Relaxed structures from a DFT study of Zn on Si's site at the 30° Shockley partial in Si (Fd-3m)

They can include metastable forms and reference structures, such as a clean host or a free molecule. Learned potentials proposed many of the starting structures, and made any amorphous part.

The defect in the dipole's cell (Si575Zn, charge -1, net moment 1 μB), relaxed in r2SCAN:
576
Lattice="20.5541 -18.8822 0.9265 19.5229 18.8822 -0.7957 0 0 15.3992" pbc="T T T"
Si 11.993 9.027 -0.312
Si 27.567 9.821 -0.271
Si 25.381 6.672 -0.178
Si 25.361 9.02 -0.187
Si 14.233 9.809 -0.199
Si 14.258 12.176 -0.178
Si 16.551 3.531 -0.083
Si 23.226 3.53 -0.07
Si 16.499 5.887 -0.149
Si 23.171 5.882 -0.125
Si 18.725 6.667 -0.122
Si 18.706 9.023 -0.137
Si 20.93 9.807 -0.135
Si 20.939 12.164 -0.106
Si 16.5 12.953 -0.115
Si 23.158 12.95 -0.134
Si 23.194 15.306 -0.068
Si 21.018 2.74 -0.044
Si 16.559 15.313 -0.044
Si 18.801 16.106 -0.019
Si 12.38 -0.413 0.141
Si 18.917 -0.398 0.084
Si 14.551 0.387 0.069
Si 21.122 0.386 0.064
Si 12.423 -2.781 0.266
Si 25.762 -2.743 0.265
Si 28.091 -6.662 0.415
Si 10.289 -6.037 0.432
Si 10.285 -3.729 0.434
Si 30.336 -5.87 0.54
Si 30.344 -3.499 0.488
Si 8.048 -6.729 0.552
Si 5.878 -2.773 0.668
Si 32.601 -2.733 0.838
Si 5.952 -0.392 0.846
Si 3.788 0.41 0.936
Si 39.545 -0.407 1.059
Si 37.35 0.394 1.106
Si 4.062 2.765 1.16
Si 6.331 3.531 1.243
Si 32.799 -0.383 1.263
Si 6.375 5.895 1.321
Si 33.103 3.598 1.42
Si 33.126 5.938 1.469
Si 8.625 6.647 1.522
Si 30.893 2.858 1.628
Si 28.698 6.704 1.594
Si 28.687 9.045 1.623
Si 10.881 9.825 1.596
Si 9.186 -0.625 1.715
Si 10.949 2.693 1.682
Si 13.136 5.878 1.685
Si 26.498 5.895 1.737
Si 15.357 9.028 1.74
Si 24.253 9.801 1.747
Si 13.174 3.515 1.764
Si 26.542 3.543 1.778
Si 19.842 5.88 1.812
Si 15.367 6.666 1.761
Si 22.059 6.664 1.801
Si 22.037 9.017 1.787
Si 17.589 9.809 1.785
Si 24.253 12.149 1.772
Si 17.607 12.169 1.812
Si 19.836 12.954 1.828
Si 28.791 -0.384 1.934
Si 17.679 2.742 1.866
Si 24.344 2.744 1.858
Si 19.896 3.525 1.87
Si 19.888 15.311 1.898
Si 22.113 16.109 1.88
Si 15.597 -0.402 2.043
Si 22.25 -0.401 1.997
Si 11.246 0.366 2.037
Si 17.802 0.389 2.006
Si 24.444 0.389 1.968
Si 17.957 -16.119 2.085
Si 20.183 -15.321 2.072
Si 20.236 -12.964 2.146
Si 20.18 -3.537 2.118
Si 15.727 -2.757 2.13
Si 22.397 -2.754 2.126
Si 15.815 -12.163 2.197
Si 22.466 -12.179 2.166
Si 15.819 -9.814 2.225
Si 22.486 -9.819 2.198
Si 18.035 -9.029 2.191
Si 24.718 -9.039 2.248
Si 18.015 -6.676 2.18
Si 24.71 -6.677 2.229
Si 13.57 -5.91 2.241
Si 20.232 -5.892 2.173
Si 13.528 -3.556 2.192
Si 26.903 -3.526 2.233
Si 30.862 0.599 2.248
Si 11.386 -9.071 2.342
Si 26.941 -5.889 2.312
Si 9.171 -2.885 2.326
Si 29.129 -2.706 2.317
Si 29.201 -9.853 2.41
Si 11.375 -6.732 2.367
Si 31.458 -6.683 2.488
Si 6.942 -5.956 2.495
Si 6.962 -3.618 2.543
Si 33.703 -5.911 2.668
Si 33.749 -3.545 2.741
Si 7.257 0.366 2.695
Si 36.015 -2.777 2.818
Si 2.716 -0.404 2.853
Si 0.525 0.399 2.902
Si 36.281 -0.419 3.026
Si 34.112 0.378 3.107
Si 7.476 2.706 3.151
Si 34.192 2.759 3.294
Si 32.023 6.711 3.414
Si 9.747 3.432 3.538
Si 29.786 3.708 3.522
Si 9.752 5.824 3.482
Si 29.783 6.018 3.532
Si 11.996 9.021 3.546
Si 11.99 6.642 3.586
Si 27.581 9.808 3.575
Si 14.317 2.733 3.731
Si 27.646 2.762 3.704
Si 16.494 5.882 3.703
Si 23.179 5.884 3.724
Si 18.72 6.665 3.729
Si 25.389 6.678 3.668
Si 18.706 9.023 3.712
Si 25.365 9.027 3.662
Si 14.233 9.81 3.655
Si 20.929 9.808 3.715
Si 14.255 12.18 3.679
Si 20.945 12.166 3.741
Si 16.497 12.953 3.742
Si 23.167 12.955 3.712
Si 27.693 0.392 3.847
Si 21.023 2.742 3.806
Si 16.543 3.524 3.77
Si 23.23 3.53 3.779
Si 16.551 15.313 3.817
Si 23.215 15.312 3.776
Si 18.79 16.106 3.838
Si 18.946 -0.397 3.929
Si 25.518 -0.398 3.928
Si 21.145 0.388 3.914
Si 21.272 -16.115 3.99
Si 16.876 -15.318 4.035
Si 23.515 -15.321 4.018
Si 19.057 -2.751 4.033
Si 12.226 -0.431 4.047
Si 14.44 0.383 3.951
Si 16.913 -12.961 4.104
Si 23.574 -12.961 4.094
Si 19.133 -12.174 4.081
Si 19.144 -9.817 4.112
Si 21.368 -9.033 4.12
Si 21.351 -6.676 4.107
Si 16.903 -5.894 4.106
Si 23.577 -5.897 4.138
Si 16.85 -3.542 4.055
Si 23.526 -3.54 4.076
Si 12.417 -2.777 4.123
Si 25.747 -2.745 4.12
Si 25.817 -12.186 4.163
Si 12.506 -9.84 4.238
Si 25.844 -9.818 4.187
Si 14.711 -9.033 4.16
Si 14.693 -6.683 4.154
Si 28.084 -9.038 4.307
Si 28.093 -6.658 4.263
Si 10.245 -5.917 4.289
Si 10.226 -3.556 4.298
Si 30.34 -3.451 4.304
Si 8.046 -6.728 4.401
Si 30.333 -5.841 4.362
Si 5.919 -2.791 4.51
Si 6.132 -0.429 4.633
Si 32.629 -2.737 4.66
Si 3.925 0.393 4.739
Si 30.926 0.606 4.705
Si 39.495 -0.407 4.947
Si 32.983 -0.403 5.011
Si 37.302 0.395 5.006
Si 4.082 2.757 4.999
Si 6.345 3.521 5.076
Si 33.129 3.608 5.242
Si 6.385 5.89 5.162
Si 33.136 5.946 5.315
Si 30.927 2.861 5.354
Si 8.631 6.648 5.368
Si 10.875 9.844 5.439
Si 10.921 2.679 5.547
Si 13.128 5.863 5.54
Si 28.693 6.724 5.493
Si 28.685 9.059 5.496
Si 13.159 3.496 5.62
Si 26.541 3.546 5.63
Si 26.496 5.9 5.588
Si 15.361 6.658 5.612
Si 22.059 6.665 5.647
Si 15.357 9.021 5.589
Si 22.036 9.018 5.635
Si 17.59 9.804 5.634
Si 24.249 9.806 5.594
Si 24.248 12.152 5.625
Si 28.982 -0.356 5.697
Si 17.683 2.744 5.713
Si 24.343 2.746 5.712
Si 19.898 3.528 5.719
Si 19.843 5.882 5.66
Si 17.613 12.163 5.66
Si 19.842 12.952 5.675
Si 19.897 15.31 5.741
Si 22.124 16.109 5.721
Si 17.823 0.391 5.834
Si 24.441 0.391 5.849
Si 17.952 -16.117 5.945
Si 20.18 -15.318 5.93
Si 15.629 -0.403 5.852
Si 22.245 -0.4 5.865
Si 20.234 -12.96 6
Si 15.823 -12.157 6.043
Si 22.464 -12.172 6.019
Si 22.488 -9.812 6.049
Si 18.038 -9.026 6.043
Si 18.015 -6.673 6.035
Si 20.232 -5.89 6.026
Si 13.535 -3.558 6.041
Si 20.178 -3.536 5.972
Si 15.733 -2.756 5.973
Si 22.394 -2.753 5.982
Si 11.09 0.347 5.988
Si 15.822 -9.808 6.076
Si 24.722 -9.03 6.1
Si 24.718 -6.666 6.079
Si 13.576 -5.91 6.084
Si 26.921 -3.505 6.081
Si 11.387 -9.07 6.168
Si 11.379 -6.733 6.169
Si 26.953 -5.874 6.159
Si 29.159 -2.686 6.157
Si 29.202 -9.851 6.259
Si 31.444 -6.653 6.331
Si 6.937 -5.96 6.35
Si 9.144 -2.874 6.304
Si 6.944 -3.623 6.422
Si 33.693 -5.899 6.523
Si 33.731 -3.531 6.604
Si 7.091 0.394 6.649
Si 35.996 -2.767 6.675
Si 2.781 -0.404 6.65
Si 0.589 0.4 6.712
Si 36.165 -0.402 6.917
Si 9.141 -0.622 6.96
Si 33.961 0.418 7.015
Si 7.447 2.725 7.021
Si 34.159 2.782 7.153
Si 9.745 5.831 7.335
Si 32.028 6.715 7.263
Si 9.731 3.442 7.394
Si 29.846 3.556 7.354
Si 29.826 5.913 7.372
Si 11.985 6.648 7.432
Si 11.993 9.027 7.387
Si 27.567 9.825 7.429
Si 27.658 2.77 7.547
Si 25.377 6.685 7.511
Si 25.358 9.029 7.507
Si 14.233 9.809 7.5
Si 14.259 12.176 7.522
Si 27.853 0.422 7.635
Si 14.331 2.733 7.578
Si 16.55 3.531 7.618
Si 23.226 3.53 7.63
Si 16.5 5.887 7.552
Si 23.171 5.884 7.574
Si 18.725 6.667 7.579
Si 18.707 9.024 7.564
Si 20.93 9.808 7.566
Si 20.939 12.164 7.594
Si 16.502 12.952 7.584
Si 23.159 12.951 7.567
Si 23.194 15.307 7.632
Si 25.639 -0.387 7.745
Si 21.018 2.741 7.656
Si 16.561 15.312 7.656
Si 18.803 16.107 7.68
Si 21.288 -16.114 7.834
Si 12.378 -0.413 7.842
Si 18.918 -0.398 7.788
Si 14.55 0.386 7.772
Si 21.124 0.387 7.773
Si 16.861 -15.318 7.89
Si 23.528 -15.321 7.859
Si 23.581 -12.961 7.938
Si 19.13 -12.173 7.933
Si 16.846 -3.537 7.908
Si 23.54 -3.529 7.925
Si 19.055 -2.75 7.887
Si 16.908 -12.96 7.956
Si 25.823 -12.189 8.007
Si 19.147 -9.815 7.963
Si 25.847 -9.819 8.035
Si 14.708 -9.033 8.011
Si 21.371 -9.029 7.971
Si 14.685 -6.684 8.007
Si 21.36 -6.671 7.957
Si 16.896 -5.891 7.958
Si 23.586 -5.887 7.989
Si 12.423 -2.78 7.966
Si 25.767 -2.738 7.971
Si 12.494 -9.821 8.089
Si 28.091 -6.652 8.116
Si 10.289 -6.036 8.132
Si 10.285 -3.728 8.134
Si 28.085 -9.035 8.156
Si 30.326 -5.826 8.219
Si 30.325 -3.431 8.176
Si 8.048 -6.726 8.251
Si 5.878 -2.774 8.368
Si 32.604 -2.718 8.529
Si 5.951 -0.392 8.546
Si 3.787 0.41 8.637
Si 39.56 -0.407 8.756
Si 37.372 0.397 8.803
Si 32.844 -0.374 8.946
Si 4.063 2.765 8.86
Si 6.331 3.532 8.943
Si 6.376 5.897 9.02
Si 33.116 3.61 9.12
Si 33.135 5.947 9.17
Si 8.625 6.651 9.222
Si 30.904 2.889 9.318
Si 28.7 6.719 9.3
Si 28.688 9.055 9.325
Si 10.878 9.841 9.284
Si 9.184 -0.626 9.416
Si 10.949 2.693 9.382
Si 13.136 5.878 9.384
Si 26.496 5.919 9.421
Si 15.357 9.03 9.44
Si 24.253 9.8 9.447
Si 13.173 3.515 9.464
Si 26.538 3.576 9.462
Si 19.842 5.88 9.512
Si 15.367 6.667 9.461
Si 22.06 6.665 9.501
Si 22.037 9.017 9.487
Si 17.589 9.81 9.485
Si 24.254 12.149 9.473
Si 17.606 12.17 9.513
Si 19.836 12.954 9.528
Si 28.834 -0.346 9.644
Si 17.68 2.743 9.566
Si 24.352 2.747 9.553
Si 19.898 3.526 9.571
Si 19.887 15.312 9.599
Si 22.112 16.108 9.581
Si 15.598 -0.402 9.744
Si 22.288 -0.394 9.688
Si 11.244 0.366 9.738
Si 17.803 0.39 9.708
Si 24.5 0.393 9.667
Si 17.962 -16.116 9.787
Si 20.188 -15.318 9.773
Si 20.239 -12.961 9.847
Si 20.191 -3.53 9.821
Si 15.728 -2.755 9.83
Si 22.412 -2.746 9.834
Si 15.822 -12.156 9.897
Si 22.469 -12.175 9.867
Si 15.824 -9.807 9.925
Si 22.49 -9.814 9.898
Si 18.04 -9.023 9.891
Si 24.722 -9.032 9.949
Si 18.021 -6.67 9.881
Si 24.718 -6.668 9.931
Si 13.572 -5.907 9.941
Si 20.239 -5.885 9.874
Si 13.529 -3.554 9.892
Si 26.917 -3.508 9.941
Si 30.915 0.627 9.884
Si 11.388 -9.066 10.043
Si 26.949 -5.875 10.015
Si 9.17 -2.886 10.026
Si 29.137 -2.674 10.042
Si 29.201 -9.847 10.109
Si 11.376 -6.728 10.068
Si 31.451 -6.66 10.174
Si 6.943 -5.958 10.197
Si 6.961 -3.619 10.244
Si 33.701 -5.905 10.362
Si 33.746 -3.541 10.439
Si 7.255 0.365 10.395
Si 36.015 -2.774 10.513
Si 2.716 -0.405 10.556
Si 0.525 0.399 10.606
Si 36.304 -0.42 10.718
Si 34.141 0.376 10.802
Si 7.476 2.706 10.85
Si 34.192 2.755 10.997
Si 32.029 6.717 11.115
Si 9.747 3.433 11.237
Si 29.794 3.717 11.224
Si 9.752 5.825 11.18
Si 29.791 6.023 11.234
Si 11.992 9.029 11.238
Si 11.988 6.648 11.281
Si 27.582 9.807 11.28
Si 14.318 2.734 11.43
Si 27.636 2.818 11.379
Si 16.494 5.883 11.402
Si 23.181 5.883 11.422
Si 18.721 6.665 11.429
Si 25.392 6.675 11.368
Si 18.706 9.023 11.412
Si 25.367 9.024 11.362
Si 14.231 9.814 11.353
Si 20.93 9.808 11.415
Si 14.251 12.184 11.377
Si 20.944 12.165 11.441
Si 16.494 12.955 11.441
Si 23.167 12.952 11.414
Si 27.76 0.495 11.546
Si 21.028 2.742 11.503
Si 16.544 3.525 11.469
Si 23.236 3.529 11.477
Si 16.546 15.315 11.516
Si 23.215 15.31 11.477
Si 18.786 16.107 11.537
Si 18.959 -0.395 11.623
Si 25.595 -0.366 11.638
Si 21.164 0.389 11.605
Si 21.273 -16.114 11.691
Si 16.875 -15.317 11.735
Si 23.516 -15.32 11.719
Si 19.061 -2.749 11.732
Si 12.226 -0.43 11.747
Si 14.439 0.384 11.651
Si 16.915 -12.96 11.804
Si 23.575 -12.96 11.794
Si 19.135 -12.171 11.781
Si 19.148 -9.813 11.813
Si 21.373 -9.026 11.82
Si 21.361 -6.668 11.808
Si 16.905 -5.892 11.806
Si 23.589 -5.882 11.841
Si 16.853 -3.539 11.754
Si 23.558 -3.521 11.782
Si 12.416 -2.777 11.823
Si 25.787 -2.719 11.841
Si 25.818 -12.184 11.862
Si 12.51 -9.835 11.939
Si 25.846 -9.815 11.887
Si 14.714 -9.029 11.86
Si 14.695 -6.68 11.854
Si 28.085 -9.03 12.007
Si 28.1 -6.648 11.967
Si 10.245 -5.917 11.99
Si 10.226 -3.556 11.998
Si 30.338 -3.439 12.042
Si 8.046 -6.728 12.104
Si 30.339 -5.828 12.058
Si 5.918 -2.792 12.211
Si 6.131 -0.43 12.334
Si 30.925 0.562 12.293
Si 32.632 -2.736 12.358
Si 3.924 0.392 12.441
Si 32.984 -0.401 12.683
Si 39.489 -0.406 12.651
Si 37.294 0.394 12.712
Si 4.082 2.756 12.699
Si 6.345 3.521 12.776
Si 33.108 3.592 12.94
Si 6.384 5.889 12.861
Si 30.914 2.801 13.038
Si 33.131 5.933 13.015
Si 8.63 6.648 13.066
Si 10.876 9.843 13.136
Si 10.922 2.679 13.246
Si 13.127 5.867 13.237
Si 28.696 6.714 13.198
Si 28.688 9.051 13.2
Si 13.158 3.499 13.318
Si 26.544 3.546 13.338
Si 26.497 5.896 13.293
Si 15.361 6.66 13.311
Si 22.061 6.664 13.346
Si 15.355 9.023 13.287
Si 22.036 9.016 13.335
Si 17.589 9.805 13.333
Si 24.252 9.798 13.297
Si 24.249 12.146 13.327
Zn 29.014 -0.36 13.433
Si 17.685 2.744 13.411
Si 24.346 2.746 13.412
Si 19.901 3.526 13.417
Si 19.845 5.881 13.359
Si 17.61 12.165 13.359
Si 19.84 12.952 13.374
Si 19.894 15.31 13.441
Si 22.122 16.108 13.421
Si 15.633 -0.402 13.548
Si 17.828 0.391 13.527
Si 24.456 0.392 13.543
Si 17.948 -16.118 13.645
Si 20.177 -15.319 13.63
Si 22.258 -0.398 13.558
Si 20.233 -12.961 13.7
Si 15.818 -12.163 13.742
Si 22.463 -12.172 13.719
Si 22.489 -9.812 13.748
Si 18.037 -9.028 13.742
Si 18.016 -6.674 13.733
Si 20.234 -5.89 13.725
Si 13.535 -3.558 13.74
Si 20.183 -3.535 13.67
Si 15.733 -2.756 13.671
Si 22.4 -2.751 13.679
Si 11.09 0.347 13.687
Si 15.821 -9.813 13.775
Si 24.722 -9.029 13.799
Si 24.725 -6.664 13.779
Si 13.576 -5.911 13.783
Si 26.976 -3.487 13.799
Si 11.387 -9.072 13.868
Si 11.379 -6.735 13.869
Si 26.957 -5.86 13.862
Si 29.225 -2.687 13.938
Si 29.202 -9.851 13.957
Si 31.444 -6.657 14.028
Si 9.144 -2.875 14.004
Si 6.936 -5.961 14.051
Si 6.944 -3.623 14.122
Si 33.69 -5.899 14.224
Si 33.73 -3.53 14.303
Si 7.092 0.394 14.348
Si 35.991 -2.767 14.376
Si 2.776 -0.404 14.352
Si 0.583 0.398 14.415
Si 36.135 -0.4 14.62
Si 9.142 -0.622 14.659
Si 33.919 0.413 14.716
Si 7.447 2.724 14.72
Si 34.145 2.774 14.85
Si 29.831 3.501 15.048
Si 9.745 5.83 15.034
Si 32.019 6.701 14.961
Si 9.732 3.442 15.093
Si 29.823 5.872 15.071
Si 11.984 6.648 15.132
Si 27.787 0.372 15.325
Si 14.331 2.735 15.276
Si 27.637 2.724 15.257
Si 21.286 -16.116 15.533
Si 25.596 -0.39 15.477
Si 16.85 -15.324 15.588
Si 23.526 -15.323 15.558
Si 23.579 -12.964 15.637
Si 19.126 -12.177 15.632
Si 16.843 -3.54 15.606
Si 23.538 -3.536 15.622
Si 19.052 -2.752 15.582
Si 16.903 -12.965 15.655
Si 25.822 -12.193 15.706
Si 19.144 -9.819 15.662
Si 25.845 -9.824 15.734
Si 14.703 -9.04 15.71
Si 21.368 -9.033 15.67
Si 14.682 -6.689 15.706
Si 21.356 -6.676 15.656
Si 16.893 -5.895 15.657
Si 23.582 -5.894 15.686
Si 12.489 -9.832 15.788
Si 28.083 -9.041 15.855
